First-principles data

At the r2SCAN level, Zn-substituted InAlP₂ (P-4m2, 6.25% of In atoms replaced, dopant density 6.8×10²⁰ cm⁻³) (ordered alloy host, periodically repeated neutral impurities of -42m point symmetry, r2SCAN lattice of the dopant-free host) (remark: not checked against measurements) shows an average first-shell distance around zinc of 2.398 Å, a distance of Zn from the ideal lattice position of 0.00 Å and a mean undoped-host bond length at the substitution site of 2.538 Å.